{"compound": "RhOF", "space_group": "Pmmn", "method": "r2SCAN+rVV10 shifted to the HSE06 gap", "n (E ∥ a, λ = 589 nm)": 2.58, "b-axis refractive index at 589 nm": 6.03, "n (E ∥ c, λ = 589 nm)": 2.19}
{"compound": "Na₂InPaTe₄", "space_group": "P2/m", "method": "r2SCAN+rVV10", "g(E_F) [per eV per atom]": 0.36}
{"compound": "Cu2CdGeSe4", "space_group": "Pc", "method": "r2SCAN", "electron effective mass [m₀]": 0.06}
{"compound": "ScZrCd₆", "space_group": "P-6m2", "method": "r2SCAN", "free-carrier plasma frequency [eV]": 3.61, "√⟨v_F²⟩ [×10⁵ m/s]": 5.20, "resistivity–mean free path product (ρλ) [×10⁻¹⁶ Ω m²]": 21.3, "minimum plasma frequency [eV]": 3.47, "plasma frequency along the direction where it is highest [eV]": 3.67, "figure of merit ρλ along the optimal transport axis [×10⁻¹⁶ Ω m²]": 20.2}